Calculated properties

| Crystal | Space group | Theory | Principal component of the electric field gradient at the silver site [×10²¹ V/m²] | EFG asymmetry parameter η at the Ag site | Principal component of the electric field gradient at the zinc site [×10²¹ V/m²] | EFG asymmetry parameter η at the Zn site | abs(CQ) for Zn [MHz] | Highest NQR transition frequency for Zn [MHz] |
|---|---|---|---|---|---|---|---|---|
| ZnAg2Sr4 | R-3m, #166 | r2SCAN meta-GGA | -0.35 | 0.00 | 0.92 | 0.00 | 2.70 | 0.810 |